Simulation summary

compound & symmetry & case & theory & result & observed \\
\hline
In4AsSb3 & Amm2 & - & GGA-PBEsol & volume 33 Å^3/atom & - \\
MgCd3Se4 & P3m1 & - & PBE0@PBE & theoretical min. direct gap 2.369 eV & - \\
NbMoCo4 & F-43m & - & GGA-PBEsol & ΔE_f -0.1 eV atom⁻¹ & - \\
Ca4As2Se & P-6m2 & - & MACE-MPA-0 (machine-learned potential) & lowest optical phonon frequency at Γ (imaginary shown as negative) 59.06 cm-1 & - \\
Pb5STe4 & I4/mmm & - & vdW-DF-C09 & theoretical min. direct gap 0.414 eV & - \\
Cs2GeCl3I3 & R3m & +0.75% strain applied along the [0001] axis & GGA-PBE & theoretical min. direct gap 0.463 eV & - \\
β-Si3N4 & - & - & PBEsol+D3(BJ) & CBM effective mass 0.49 m0 & Si3N4 (amorphous): electron mass 0.5 m_e (film, approximate value) \\
AuIn2Sn2 & I4/mmm & - & rSCAN & electronic DOS in a window of about ±0.2 eV centered on the Fermi energy 0.400 states/eV per atom & - \\
MgBiSbSe4 & C2/m & +2% strain applied along the [100] axis & GGA-PBE & maximum distance from Se to its first-shell neighbors 3.187 Å; mean ε_trans -0.528 % & - \\
Ca3NAs & Pnma & (010)-plane biaxial strain: +1.5% & mBJ & theoretical band gap E_g 1.6 eV & - \\
Hf2ZrTiO8 & Pm & - & GW (G0W0@PBE) & theoretical min. direct gap 4.867 eV & - \\
WMoS4 & - & sheet, +2% uniaxial strain in its plane, at right angles to a shortest lattice vector & GGA-PBEsol & lowest optical phonon frequency at Γ (imaginary shown as negative) 139.9 cm-1 & - \\
SiGe3 & P-4m2 & (001)-plane biaxial strain: +2.4% & SevenNet-l3i5 (machine-learned potential) & strain energy E_s 9.004 meV per atom; mean in-plane normal stress in the tension-positive convention 2.567 GPa & - \\
MgGeN2 & P3m1 & +3% strain applied along the [0001] axis & TPSS & volume 12 Å^3/atom & - \\
Cd2MoC2 & Imm2 & - & GGA-PBEsol & volume 18 Å^3/atom & - \\
Mn6AuGaC2 & P4/mmm & - & AM05 & net magnetization 1.4 Bohr magnetons per atom & - \\